First-principles data

HfZrTiN3 in P-6m2, O substituting for N (next to 3 Hf, 2 N and 3 Ti), 1 in 24
functional: hybrid DFT (HSE06)
density of states within about 0.4 eV of the Fermi level: 0.230 states/eV per atom

CrPd3 in Fmmm, neutral O interstitial, 32-atom cell
functional: DFT (r2SCAN)
density of states within about 0.4 eV of the Fermi level: 1.063 states/eV per atom
net spin moment of the cell: 0.048 μB
largest spin moment on one atom: 3.431 μB

Zr4CuC2N in R-3m, neutral Cu vacancy, 32-atom cell
functional: DFT-PBEsol
density of states within about 0.4 eV of the Fermi level: 0.548 states/eV per atom

La3Cu intermetallic in P4/mmm, no. 123
functional: DFT (r2SCAN)
density of states within about 0.4 eV of the Fermi level: 1.337 states/eV per atom

ScTiAl6 in P4/mmm, neutral Ti vacancy, 64-atom cell
functional: hybrid DFT (HSE06)
density of states within about 0.4 eV of the Fermi level: 0.294 states/eV per atom

Nb24Te7Br in R3, no. 146, closely spaced impurity pair
functional: DFT-PBEsol
density of states within about 0.4 eV of the Fermi level: 0.550 states/eV per atom

ZrNi5As in P4/mmm, neutral As vacancy, 28-atom cell
functional: DFT (r2SCAN)
density of states within about 0.4 eV of the Fermi level: 0.341 states/eV per atom

BaSrAu4 in P6/mmm, neutral Sr-on-Ba antisite, 24-atom cell
functional: DFT-PBEsol
density of states within about 0.4 eV of the Fermi level: 0.340 states/eV per atom

Mg2CuGa8 intermetallic in Cmmm, no. 65, Si dopant on a Ga site (site 1 of 3), sublattice concentration 1/24
functional: DFT-PBEsol
density of states within about 0.4 eV of the Fermi level: 0.370 states/eV per atom

tin germanide Sn3Ge4 in P1, no. 1
functional: DFT-PBEsol
density of states within about 0.4 eV of the Fermi level: 0.119 states/eV per atom

Al (aluminum) in I4/mmm, no. 139
functional: v2-sregTM
density of states within about 0.4 eV of the Fermi level: 0.388 states/eV per atom

Pd4GeSi3 in Pm, no. 6, Sn dopant on a Si site (site 3 of 3), sublattice concentration 1/12
functional: r2SCAN+rVV10
density of states within about 0.4 eV of the Fermi level: 0.262 states/eV per atom

WCr2 intermetallic in Fd-3m, no. 227, neutral Cr antisite on the W site, 24-site supercell
functional: DFT-PBEsol
density of states within about 0.4 eV of the Fermi level: 1.275 states/eV per atom
spin polarisation near the Fermi level: 1.23 %
net spin moment of the cell: 3.03 μB
largest spin moment on one atom: 1.887 μB

Bi3Se3O in P63/m, H substituting for O, 1 in 4
functional: HISS
remark: doubtful
density of states within about 0.4 eV of the Fermi level: 0.324 states/eV per atom

zirconium titanium molybdenum nitride Zr2Ti4MoN7 in P-1, no. 2, neutral vacancy on the Ti sublattice (site 2 of 2), 42-site supercell
functional: DFT-PBEsol
density of states within about 0.4 eV of the Fermi level: 0.390 states/eV per atom

Ti4TaRu3Cu2 in Cm
functional: hybrid DFT (HSE06)
density of states within about 0.4 eV of the Fermi level: 0.415 states/eV per atom